- tetragonal NbP (110) in #109, 10.6-Å-thick slab: PET-OMAD-S (machine-learned potential) surface energy per unit area 2.4 J/m²